First-principles data

Task: estimate the DFT (PBEsol) result for a WSiC2(11-20) slab in R3m (4.7 Å film) (remark: doubtful: it includes the strain energy of another functional's geometry).
Answer: γ_surf 2.2 J/m2

Q: What does DFT (PBE) give for the (010) surface of ZrGeSi in Fdd2 (6.8 Å film)?
A: The γ_surf is 1.6 J/m2.

Q: What does r2SCAN meta-GGA give for the (010) surface of NaY2ScS4 in C2/m (5.8 Å film) (remark: doubtful: it includes the strain energy of another functional's geometry)?
A: The γ_surf is 1.1 J/m2.

Q: What does SevenNet-l3i5 (machine-learned potential) give for an ordered PbS0.5Se0.5(11-20) slab in R-3m (4.3 Å film)?
A: The γ_surf is 0.2 J/m2.

Task: estimate the DFT (PBE) result for a D022 VPt3(100) slab (3.8 Å film).
Answer: γ_surf 2.3 J/m2

Task: estimate the r2SCAN meta-GGA result for a perovskite MgGeO3(001) slab in Pnma (5.0 Å film).
Answer: γ_surf 1.4 J/m2

Q: What does PBEsol+D3(BJ) give for the (10-10) surface of KBiS2 in R-3m (10.8 Å film) (remark: doubtful: it includes the strain energy of another functional's geometry)?
A: The γ_surf is 1.0 J/m2.

Q: What does MACE-MPA-0 (machine-learned potential) give for a SiO2(110) slab in I-4 (6.3 Å film) (remark: doubtful)?
A: The γ_surf is 1.6 J/m2.
Measurements on SiO2 (amorphous) find a mean surface energy of 0.259 J/m² (296 K, heat of solution).